First-principles data

10-cation-layer free-standing (110) slab of NaCl-type MgO (Fm-3m), 2×2 cell, with 5 H2O taken up on each face per 50 Å² cell | one-shot HSE06 on r2SCAN+rVV10 orbitals and geometries (remark: not checked against measurements; some molecules are loosely bound and turn easily; sensitive to the arrangement of H; the k-mesh can miss a band edge) | EA (bulk band edge, mean of both faces) 0.89 eV
isolated slab with 8 metal-atom layers built from bulk P21/c Hf0.5Zr0.5O2 in the (110) orientation, Hf and Zr in alternate planes, 1×2 cell, bare | one-shot HSE06 on r2SCAN+rVV10 orbitals and geometries (remark: not checked against measurements; the k-mesh can miss a band edge) | electron affinity from the bulk band edge for the surface with the higher vacuum level 1.38 eV | electron affinity χ of the lower-E_vac face, referenced to the bulk conduction band minimum 1.34 eV
a free-standing (210) film of 3 cation layers cut from antipolar orthorhombic (Pbca) HfO2, indexed on a 10.0 × 5.2 × 5.0 Å cell, bare | HSE06 on r2SCAN+rVV10 geometries (remark: not checked against measurements; it may have no barrier to the lower form; only metastable; the k-mesh can miss a band edge) | electron affinity from the bulk band edge for the surface with the higher vacuum level 0.75 eV | electron affinity χ of the lower-E_vac face, referenced to the bulk conduction band minimum 0.72 eV
free-standing ZrO2 slab (parent phase: polar orthorhombic Pca21, orientation: (110), cation layers: 8), polar axis c, with 3 × (O replaced by NH) on each face per 37 Å² cell | one-shot HSE06 on r2SCAN+rVV10 orbitals and geometries (remark: not checked against measurements; sensitive to the arrangement of H; the k-mesh can miss a band edge) | electron affinity from the bulk band edge for the surface with the higher vacuum level 1.19 eV | electron affinity χ of the lower-E_vac face, referenced to the bulk conduction band minimum 0.74 eV
(0001) slab in vacuum with 4 cation layers cleaved from bulk wurtzite GaN (space group P6_3mc), 2×2 cell, with 3 × (F⁻ added on the positive face and H⁺ added on the negative face) per 35 Å² cell | one-shot HSE06 on r2SCAN+rVV10 orbitals and geometries (remark: not checked against measurements; sensitive to the arrangement of H; the k-mesh can miss a band edge) | electron affinity χ of the positively poled surface, referenced to the bulk conduction band minimum 4.95 eV | bulk-based EA of the negatively polarized surface 1.74 eV
unsupported 6-cation-layer slab model of the rutile (P42/mnm) TiO2 (100) surface, 2×2 cell, with 3 NH3 taken up on each face per 54 Å² cell | one-shot HSE06 on r2SCAN+rVV10 orbitals and geometries (remark: not checked against measurements; sensitive to the arrangement of H; one-shot gaps come out too wide in this compound; the k-mesh can miss a band edge) | EA (bulk band edge, mean of both faces) 1.71 eV
unsupported (001) nanosheet of 6 cation layers taken from the θ polymorph of Al2O3 (C2/m), indexed on a 11.8 × 2.9 × 5.6 Å cell, 2×1 cell, with 3 H2O taken up on each face per 34 Å² cell | r2SCAN+rVV10 (remark: not checked against measurements; some molecules are loosely bound and turn easily; sensitive to the arrangement of H; the k-mesh can miss a band edge) | electron affinity from the bulk band edge for the surface with the higher vacuum level 1.82 eV | electron affinity χ of the lower-E_vac face, referenced to the bulk conduction band minimum 1.34 eV
free-standing (11-20) film of 4 cation layers cut from hexagonal (P-3m1) La2O3, indexed on a 3.9 × 3.9 × 6.1 Å cell, bare | HSE06 on r2SCAN+rVV10 geometries (remark: not checked against measurements; the k-mesh can miss a band edge) | EA (bulk band edge, mean of both faces) -0.47 eV
free-standing (100) film of 5 cation layers cut from body-centred tetragonal (P42/mnm) ZnO, indexed on a 5.5 × 5.5 × 3.3 Å cell, bare | one-shot HSE06 on r2SCAN+rVV10 orbitals and geometries (remark: not checked against measurements; the k-mesh can miss a band edge) | EA (bulk band edge, mean of both faces) 4.55 eV
a free-standing (001) film of 4 cation layers cut from α-PbO2-type (Pbcn) SnO2, indexed on a 4.7 × 5.7 × 5.2 Å cell, bare | r2SCAN+rVV10 (remark: not checked against measurements; it may have no barrier to the lower form; only metastable; the k-mesh can miss a band edge) | electron affinity from the bulk band edge for the surface with the higher vacuum level 6.39 eV | electron affinity χ of the lower-E_vac face, referenced to the bulk conduction band minimum 6.20 eV
freestanding (100) film of cubic-phase CeO2 (fluorite, space group Fm-3m) with a thickness of 6 cation layers, with 4 H2O taken up on each face per 29 Å² cell | HSE06 on r2SCAN+rVV10 geometries (remark: not checked against measurements; some molecules are loosely bound and turn easily; sensitive to the arrangement of H; the k-mesh can miss a band edge) | EA (bulk band edge, mean of both faces) 4.57 eV
isolated slab of 6 cation layers cut parallel to the (100) plane of β-Ga2O3 (space group C2/m), indexed on a 12.2 × 3.0 × 5.8 Å cell, 2×1 cell, with 1 × (O replaced by 2 F) on each face per 35 Å² cell | r2SCAN+rVV10 (remark: not checked against measurements; the k-mesh can miss a band edge) | EA (bulk band edge, mean of both faces) 6.62 eV